[r2SCAN+rVV10] C₁₆H₂₄Mn₃N₂₂O₁₀ (P-1, no. 2): enthalpy of formation = -0.31 eV atom⁻¹
[r2SCAN+U+rVV10] Br5 Mn1 Rb1 Sn1 (C2/c, no. 15): enthalpy of formation = -1.24 eV atom⁻¹
[DFT-r2SCAN] TlInS₂-III (P6₃/mmc, no. 194): enthalpy of formation = -0.70 eV atom⁻¹
[r2SCAN+U] Nb1 O24 P6 V5 (P1, no. 1): enthalpy of formation = -2.57 eV atom⁻¹
[r2SCAN+rVV10] RbGdCl4 (P2/c): enthalpy of formation = -2.55 eV atom⁻¹
[DFT-r2SCAN] Au1 Mg2 Pt1 Sc2 Zn2 (P-4m2, no. 115): enthalpy of formation = -0.66 eV atom⁻¹
[DFT-r2SCAN] Ca2NiPd3 (R-3m): enthalpy of formation = -0.58 eV atom⁻¹
[r2SCAN+rVV10] Br6 K4 Sn1 (R-3c, no. 167): enthalpy of formation = -1.66 eV atom⁻¹
[DFT-r2SCAN] Bi2 Nb1 Rh2 Y1 (Pmn2₁, no. 31): enthalpy of formation = -0.66 eV atom⁻¹
[DFT-r2SCAN] ordered Ba₁.₅Sr₀.₅In (Pmc2₁, no. 26): enthalpy of formation = -0.42 eV atom⁻¹
[DFT-r2SCAN] Ca1 Cr1 Ni1 P2 (I-4m2, no. 119): enthalpy of formation = -0.85 eV atom⁻¹
[r2SCAN+U] Mn1 O9 P3 Tl1 (Pnma, no. 62): enthalpy of formation = -2.31 eV atom⁻¹